Calculated properties

We ran DD-PBE0 on HSE06 geometries on a Cu-for-Si substitution (Cu_Si) in 3C-SiC in F4̄3m, cubic (3C polytype, charge -1, spin 1, about C3v symmetry, nucleus: Si with 4 C at 1.86 to 1.90 Å, 3.06 Å from the atom with the most spin, mean of 6 alike) (remark: the isotropic part lacks core polarization) and found that its isotropic hyperfine constant a(²⁹Si) is 4.10 MHz and its A_dip(²⁹Si) (A∥ = A_iso + 2A_dip) is -0.60 MHz. When a substitutional S impurity complexed with a substitutional S impurity (S_Si–S_Si) in Si (charge +1, spin 1/2, about D3d symmetry, nucleus: Si with 4 Si at 2.35 to 2.37 Å, 5.91 Å from the atom with the most spin, mean of 12 alike) is calculated with HSE06 (remark: probably depends on the cell's size; sensitive to the k-mesh; the isotropic part lacks core polarization), the isotropic hyperfine constant a(²⁹Si) is -10.9 MHz and the A_dip(²⁹Si) (A∥ = A_iso + 2A_dip) is -0.37 MHz.